rearranged OH-terminated amorphous InGaZnO4 with 0.9 OH/nm² replaced by Br, surface area of 1.16 nm² per cell / r2SCAN+rVV10 (remark: one patch of a glass that a learned potential made) / E_vac(modified) − E_vac(unmodified), each relative to the potential deep in the slab: 0.52 eV